Calculated properties

Crystal  Space group  System  Functional  Result
BiGaSe2  P-1  at the lattice parameters of GaBiS2  DFT (PBEsol)  computed E_g 0.00 eV
ordered Mg0.25Cd0.25Hg0.5Se  P3m1  (0001) in-plane biaxial strain of -2%  r²SCANh  computed E_g 0.57 eV
VWS3Se  P3m1  -  LAK  density of electronic states g(E) within roughly 0.4 eV on either side of the Fermi level 0.188 states/eV per atom; spin polarisation in the vicinity of the Fermi level -43.12 %; largest local spin magnetic moment μ_spin 1.030 Bohr magnetons
In2Cu2Pd3  R-3m  (0001) in-plane biaxial strain of -1%  DFT (r2SCAN)  lattice constant a 4.429 angstrom; lattice parameter c 19.24 angstrom; calculated density 10.30 g/cm³; mean NN distance 2.610 angstrom; shortest In nearest-neighbour distance 2.609 angstrom; longest In bond length in the first coordination shell 3.292 angstrom